DFT results

compound & space group & case & method & calculated smallest valence-to-conduction band gap at the same k-point [eV] \\
\hline
KBe4As2P & R-3m, rhombohedral & lattice parameters set to RbBe4As2P values & hybrid DFT (HSE06) & 1.514 \\
Ba2BiBr & R-3m, rhombohedral & (0001)-plane biaxial strain: -1% & DD-RSH-CAM & 1.677 \\